Sr$_{3}$Na$_{3}$P$_{2}$Sb (space group P$\bar{6}$2m)
functional: PBEsol
elastic tensor component C$_{13}$: 20.28 GPa
elastic tensor component C$_{33}$: 82.12 GPa
elastic tensor component C$_{44}$: 30.20 GPa
polycrystalline Poisson's ratio ν (Hill average): 0.197
longitudinal wave velocity of the polycrystalline aggregate: 4.570 km s⁻¹
shear sound speed (polycrystalline): 2.807 km s⁻¹